Computed values

When orthorhombic ZnFeAlO₄ (Imma) is calculated with r2SCAN+U and HSE06, the ε(0) is 11.5.